Calculated properties

With r2SCAN meta-GGA, we obtain for tetragonal Cl1 Fe1 H2 O2 (P-42_1m) an energy above competing phases of 52 meV/atom. Calculations on rhombohedral ordered Cs0.5Rb0.5K2P (R-3m) with r2SCAN+rVV10 yield an energy above competing phases of 0 meV/atom. Calculations on tetragonal Ni6 Si1 Ti1 (P4/mmm) with r2SCAN meta-GGA yield an energy above competing phases of 6 meV/atom, a cohesive energy of 5.10 eV/atom and a states at Fermi level of 0.31 per eV per atom. Calculations on CuCoF6 (C2/c) with r2SCAN+U yield an energy above competing phases of 12 meV/atom. With GGA-PBE, we obtain for cubic Pb1 Pd1 Y1 (F-43m) an energy above competing phases of 42 meV/atom. Calculations on rock-salt lanthanum arsenide with r2SCAN meta-GGA yield an energy above competing phases of -270 meV/atom. With r2SCAN+rVV10, we obtain for TiTcS2Br2 (Imm2) an energy above competing phases of 15 meV/atom. Calculations on monoclinic Li1 Nd1 S2 (Pm) with r2SCAN meta-GGA yield an energy above competing phases of 75 meV/atom.